First-principles data

| crystal | space group | method | result |
|---|---|---|---|
| Ni2TeS2 | P1 | r²SCAN+rVV10 | crystal density 5.68 g/cm^3; signed distance to the hull of all other phases (positive above) 47 meV/atom; cohesive energy of the solid 4.08 eV atom⁻¹; D(EF) 0.42 per eV per atom |
| NbNi2As3 | P-6m2 | r²SCAN+rVV10 | atomic volume 15.1 Å3/atom |